{"formula": "cubic Al1 C1 Zr3", "sg": "Pm-3m, No. 221", "xc": "HSE06 hybrid DFT", "near-Fermi-level density of states (DOS, window half-width ≈ 0.2 eV) [states/eV per atom]": 0.349, "arithmetic mean of the Voigt and Reuss shear moduli [GPa]": 91.44, "Young's modulus (Voigt–Reuss–Hill average) [GPa]": 227.3, "elastic constant C11 [GPa]": 306.1, "elastic constant C12 [GPa]": 68.05, "elastic constant C44 [GPa]": 76.58}
{"formula": "rhombohedral Co3 Ge1 La2", "sg": "R-3m, No. 166", "case": "fixed La2Rh3Ge cell", "xc": "r2SCAN meta-GGA", "near-Fermi-level density of states (DOS, window half-width ≈ 0.2 eV) [states/eV per atom]": 0.797}
{"formula": "tetragonal Sc2 Te1", "sg": "I4/mmm, No. 139", "case": "+3% equibiaxial strain in (001), other strain components zero", "xc": "BEEF-vdW", "near-Fermi-level density of states (DOS, window half-width ≈ 0.2 eV) [states/eV per atom]": 1.150, "strain energy Es [meV per atom]": 17.56, "average in-plane normal stress (+ tensile, − compressive) [GPa]": 3.824}
{"formula": "tetragonal Nb1 Sc2 Zn1", "sg": "P4/mmm, No. 123", "case": "-3.6% biaxial strain parallel to (100)", "xc": "HSE06 hybrid DFT", "near-Fermi-level density of states (DOS, window half-width ≈ 0.2 eV) [states/eV per atom]": 0.597, "average band velocity magnitude at EF [10⁵ m/s]": 4.292, "strain energy Es [meV per atom]": 25.24, "average in-plane normal stress (+ tensile, − compressive) [GPa]": -6.247}
{"formula": "hexagonal ordered Al0.5Ga0.5", "sg": "P-6m2, No. 187", "xc": "r2SCAN meta-GGA", "near-Fermi-level density of states (DOS, window half-width ≈ 0.2 eV) [states/eV per atom]": 0.393, "intraband plasma frequency ωp (isotropic average) [eV]": 13.37, "Drude ħω_p (ab-plane component) [eV]": 12.80, "Drude plasma energy ħω_p along the c axis [eV]": 14.46, "direction-averaged ρλ [10⁻¹⁶ Ω m²]": 4.871, "(ρλ)_ab [10⁻¹⁶ Ω m²]": 5.310}
{"formula": "Mn2P", "sg": "I4/mcm", "xc": "rSCAN", "near-Fermi-level density of states (DOS, window half-width ≈ 0.2 eV) [states/eV per atom]": 1.067}
{"formula": "trigonal Se1 Te5 Zr3", "sg": "P3m1, No. 156", "xc": "r2SCAN+D3(BJ)", "near-Fermi-level density of states (DOS, window half-width ≈ 0.2 eV) [states/eV per atom]": 0.203}
{"formula": "Pd8Ga", "sg": "I4/mmm", "xc": "r2SCAN meta-GGA", "near-Fermi-level density of states (DOS, window half-width ≈ 0.2 eV) [states/eV per atom]": 1.062}